Calculations on the (101) surface plane of Cu2BaTe2 in Pnma with r2SCAN yield a surface energy per unit area of 0.5 J/m^2.